Simulation summary

CaPt2Ga2 [P4/nmm]
functional: DFT-PBEsol
density of states within about 0.2 eV of the Fermi level: 0.430 states/eV per atom
shear modulus (Hill average): 32.36 GPa
Young's modulus (Hill average): 89.06 GPa
elastic constant C11: 135.3 GPa
elastic constant C12: 105.5 GPa
elastic constant C13: 106.8 GPa

SrGaSb [Pnma], (110) surface, 8.3 Å film
functional: AM05
work function: 3.02 eV